Computed values

clean Co(0001) surface, surface Co atom (bonded to 9 Co, and to Br of the adsorbate; 0.1 Å above the adsorbate-free surface's top heavy atom; one of 6 alike) beside reacted Br2 (split into 2 × Br (on Co)), coverage 1.19 × 10¹⁴ cm⁻² by RPBE ΔSCF on r²SCAN+rVV10 geometries (remark: its calibration, in a metal, may not carry over; other products may be lower; about the mean of a spin-split line) → Co 2p3/2 binding energy (referenced to the Fermi level, calibrated to one measured line) 778.09 eV